Calculations on Al impurity in hexagonal molybdenum monocarbide (P6̄m2) (chemical potentials bounded by the elemental phases or spontaneous vacancy formation, competing compounds not considered) with optB86b-vdW on r2SCAN geometries (remark: the same calculation in r2SCAN missed its lab check) yield a Mo-rich equilibrium activation enthalpy of diffusion via V_Mo, with its most stable site as the zero of energy of 8.34 eV and a C-rich equilibrium activation enthalpy of diffusion via V_Mo, with its most stable site as the zero of energy of 7.89 eV.
Calculations on the reaction O-H* + Ru(tmm)(CO)3 → O-Ru(CO)3(tmm·H)* (Ru(tmm)(CO)3 = tricarbonyl(trimethylenemethane)ruthenium) at a full inhibitor layer of (3-aminopropyl)triethoxysilane (bound by APTES + H* → SiC7H18NO2* + C2H6O; 1.4 per nm²) on a-SiO₂ (4.1 OH/nm²) (cell footprint 1.45 nm²) with ωB97M-V//r2SCAN+rVV10 (remark: not checked against measurements; an unconfirmed saddle; one patch of a glass that a learned potential made; the slab has a lower form) yield an apparent activation energy relative to the separated reactants of 1.26 eV, an Ea from the adsorbed state of 1.93 eV and a ΔE‡ shift of the TS level by the inhibitor (inhibited − uninhibited, best site on each) of 1.13 eV.
Calculations on a Ga atom (with a share of the trapped electrons; neighbours O at 1.87, 1.87 and 1.90 Å; nearest metal Ga at 2.58 Å; 1.6 Å from the defect) at an O vacancy (charge 0; the missing O was bonded to 1 In and 2 Ga; nearest metals Ga at 1.6 Å, Ga at 1.9 Å, In at 2.0 Å, Ga at 3.2 Å and In at 3.2 Å) in amorphous oxide of In and Ga in the atomic ratio 3:1 with HSE06 on r2SCAN geometries (remark: such values missed their lab check; a learned potential made the glass) yield a ⁷¹Ga quadrupolar coupling constant C_Q of -13.5 MHz and a ηQ of 0.68.
Calculations on an O atom (bonded to 2 Ga and 1 Zn at 1.80 to 2.03 Å) in amorphous oxide of Ga and Zn in the atomic ratio 2:1 (non-defective cell, melt-quench realization 2) with LAK on r2SCAN geometries (remark: such values missed their lab check; a learned potential made the glass) yield a nuclear quadrupole coupling constant C_Q of ¹⁷O of 3.63 MHz.
Calculations on the surface dissociation step IrF₂* + * → IrF* + F* on Al/Ir-terminated IrAl(110) with r2SCAN+rVV10//rev-vdW-DF2 (remark: the same calculation in rev-vdW-DF2 missed its lab check; the surface itself rearranges) yield a transition-state energy relative to the adsorbed reactant of 0.64 eV.
Calculations on the reaction Ta(N(CH3)2)3(NH3)* → Ta(N(CH3)2)2(NH3)* + N(CH3)2* on N-terminated ε-TaN(10-11) with optB88-vdW//rev-vdW-DF2 (remark: the same calculation in rev-vdW-DF2 missed its lab check) yield a transition-state energy relative to the adsorbed reactant of 0.42 eV.
Calculations on wurtzite Al₀.₇₅Sc₀.₂₅N containing 16.7 at.% gallium relative to total cations (uniform switching path through layered-hexagonal, (0001) film, ε_biax = +3%, one quasirandom Al₂₈Sc₁₂Ga₈N₄₈ cell) with HSE06 on r2SCAN+rVV10 geometries (remark: not checked against measurements) yield an energy barrier for polarization reversal of 155.2 meV per formula unit.
With r2SCAN-D4//PBE0-D3(BJ), we obtain for the gas-phase reaction WO2(OiPr)2 → WO2(OH)(OiPr) + propene (remark: not checked against measurements) a single-step enthalpy barrier at 298 K of 195.2 kJ mol⁻¹.
With optB88-vdW//r2SCAN+rVV10, we obtain for the reaction MoF6 → MoF5* + F* on amorphous WO3 with 4.1 OH per nm² (a model of tungsten's native oxide) (1.46 nm² cell) (remark: not checked against measurements; one patch of a glass that a learned potential made) a reaction energy from the separated reactants to the adsorbed products of -1.00 eV.
With ωB97M-V//ωB97X-D3(BJ), we obtain for loss of NH₂⁺ from gaseous Nb(NH₂)₂⁺ to leave neutral Nb(NH₂) (remark: not checked against measurements) a dissociation energy at 0 K of 8.79 eV.
Calculations on the gas-phase dissociative electron attachment e⁻ + Mo(acac) → Mo⁻ + acac (acac: acetylacetonato) with B2GP-PLYP-D3(BJ)//ωB97X-D3(BJ) (remark: not checked against measurements; a ground state's spin is unsure) yield a thermochemical onset at 0 K of 2.73 eV.
Calculations on a Ga atom (neighbours O at 1.92, 1.96, 2.02, 2.08, 2.10 and 2.21 Å; nearest metal Zn at 2.96 Å; 4.66 Å from the defect) at an O vacancy (charge +1; the missing O was bonded to 1 Ga and 2 Zn; nearest metals Zn at 1.7 Å, Ga at 1.9 Å, Zn at 2.1 Å, Ga at 3.1 Å and Ga at 3.4 Å) in amorphous Ga-Zn oxide (Ga:Zn = 1:1) with r²SCAN (remark: not checked against measurements; a learned potential made the glass; this method's Ga and In couplings were 30 to 70% too small in two measured radicals; the isotropic part lacks core polarization; this form is never the stable one in HSE06) yield a ⁶⁹Ga isotropic hyperfine coupling constant of 24.4 MHz, a principal ⁶⁹Ga hyperfine coupling constant of smallest magnitude of 23.5 MHz, an intermediate-magnitude principal value of the ⁶⁹Ga hyperfine tensor of 23.6 MHz and a ⁶⁹Ga hyperfine coupling Azz (largest-magnitude principal value) of 26.2 MHz.
Calculations on polar orthorhombic Pca2₁ Hf₀.₅Zr₀.₅O₂ with an O vacancy at the 180° domain wall on (010) (Pbca-like wall with tetragonal mode reversed and polar layers in registry, layered cation order along c, q = +1, defect at (0.25, 0.75, 0.25) in the nonpolar parent cell, 3-fold coordinated O site, one defect per 53 Å² of wall, wall motion with O passing through the cation plane) with HSE06 on r2SCAN+rVV10 geometries (remark: not checked against measurements) yield a total barrier to moving the same area of domain wall with no defect present of 0.849 eV.
Calculations on the gas-phase protolysis Al(CH3CH(CH3)O)(CH3)2 + HCOOH → Al(CH3CH(CH3)O)(HCOO)(CH3) + CH4 with ωB97X-D3(BJ) yield a Δ‡S at 298 K and 1 bar (singlet PES, referenced to separated reactants) of -202.7 J/(mol K) and a zero-point vibrational energy contribution to the enthalpy of activation from separated reactants along the singlet path of -2.0 kJ mol⁻¹.
Calculations on a defect pair of phosphorus at a substitutional site and arsenic at a substitutional site in germanium (energetically preferred configuration in each charge state) with HSE06 yield a minimum principal component of the elastic dipole tensor for q = 0 (positive = expansive) of -3.1 eV, an intermediate principal elastic dipole component, charge 0 (sign convention: positive = expansive) of -3.1 eV and a largest principal value of the elastic dipole tensor in charge state 0 (positive for lattice expansion) of 6.8 eV.
Calculations on Cl on O's site next to interstitial O in monoclinic ZrO2 (P21/c) (in its lowest form at each charge) with HSE06 (remark: not checked against measurements) yield a defect relaxation volume in charge state -2 at EF = E_VBM of 8.9 Å3 and a relaxation volume in charge state -2 with the Fermi level at the conduction band minimum of 10.1 Å3.
Calculations on an O atom (bonded to 3 In at 2.14 to 2.21 Å) in amorphous In-Ga-Zn oxide (In:Ga:Zn = 5:1:6) (defect-free, quenched sample 2) with r²SCAN (remark: such values missed their lab check; a learned potential made the glass) yield a nuclear quadrupole coupling constant C_Q of ¹⁷O of -1.18 MHz and a ηQ of 0.70.
Calculations on the aqueous oxidation of the Si-Si bond of SiH2(OH)-Si(SiH3)2GeH3 (a cluster model of SiGe) by peracetic acid (3 additional explicit water molecules, 1 M etchant, stepwise oxidation) with r2SCAN-D4/SMD//B3LYP-D4 (remark: this method missed its lab check) yield a complexation free energy at 25 °C (reactant complex minus separated reactants) of 17.7 kJ mol⁻¹, a first transition-state free energy with respect to infinitely separated reactants (silicon–oxygen bond formation and hydrogen transfer, 25 °C) of 73.5 kJ mol⁻¹, a ΔG(INT) vs. separated reactants (adduct, 25 °C) of 50.0 kJ mol⁻¹, a ΔG(isolated reactants → TS2) at 25 °C (Si-O forms while Si-Si and O-O break in TS2) of 42.5 kJ mol⁻¹ and a free energy of the product complex with respect to the isolated reactants at 25 °C of -472.4 kJ mol⁻¹.
Calculations on an isolated pair of neutral Mn and Ni atoms (lowest electronic state found, classical scattering by the repulsive part of the potential, by centre-of-mass energy) with scalar-relativistic r2SCAN (remark: not checked against measurements) yield a transport cross section at 100 eV of 3.07 Å², a transport cross section at 300 eV of 1.91 Å², a transport cross section at 1000 eV of 1.04 Å² and a transport cross section at 3000 eV of 0.551 Å².
With harmonic transition-state theory on rev-vdW-DF2, we obtain for decomposition of surface-bound Rh(CF₃C(O)CC(CF₃)O) to adsorbed Rh and adsorbed CF₃C(O)CC(CF₃)O on rhodium (111) (remark: this method missed its lab check on barriers) a 200 °C forward rate constant, log10(k/s⁻¹) of 7.4, a 300 °C forward rate constant, log10(k/s⁻¹) of 8.5, a 400 °C forward rate constant, log10(k/s⁻¹) of 9.2 and a log10 of the site-normalized backward rate constant in s⁻¹ at unit coverages, 300 °C of 11.3.
With transition-state theory on r2SCAN+rVV10, we obtain for an isolated Mn atom on a single WSe₂ layer (remark: this method missed its lab check on barriers; only a scale, as the barrier is under 3 kT) a rate constant k_hop(250 °C) per path, easiest direction of 2e+11 s⁻¹ and a rate constant k_hop(400 °C) per path, easiest direction of 3.8e+11 s⁻¹.
With PBEsol ΔSCF on r2SCAN+rVV10 geometries, we obtain for a surface Mo atom (bonded to 10 Mo, and to 2 C of the adsorbate; 0.2 Å above the adsorbate-free surface's top heavy atom; one of 2 alike) beside intact adsorbed tricarbonyl(2,3-dimethylbutadiene)ruthenium on clean Mo(110) (adsorbate coverage of 0.89 per nm²) (remark: its lab check passed, but had no case like this; at best metastable, as a reacted form is lower) a Mo 3d5/2 binding energy (referenced to the Fermi level, calibrated to one measured line) of 227.90 eV and a Mo 3d5/2 binding energy shift relative to the substrate peak of 0.00 eV.
Measurements on Al2O3 (phase not stated) find a defect level above the valence band of 0.7 eV (for Mg, acceptor on Al site, hole release energy). Calculations on a magnesium dopant on an aluminum site in theta-alumina (energetically preferred configuration in each charge state) with HSE06 (remark: not checked against measurements) yield a (0/-) thermodynamic transition level above the valence band edge of 0.57 eV, a pressure derivative of the (0/-1) level position above the valence-band maximum of -5 meV/GPa and a shift per unit pressure of the (0/-1) trap depth measured from the conduction band edge, EC − ET of 50 meV/GPa.
With rev-vdW-DF2, we obtain for a SiClF₃ surface species on NiSi(010) with Ni and Si in the outermost layer (axis lengths b < a < c) (remark: this method missed its lab check on binding energies) a ΔG of adsorption at 200 °C and a pressure of 10 Pa, harmonic adsorbate model of 0.90 eV, a ΔG of adsorption at 300 °C and a pressure of 10 Pa, harmonic adsorbate model of 1.13 eV and a ΔG of adsorption at 400 °C and a pressure of 10 Pa, harmonic adsorbate model of 1.35 eV.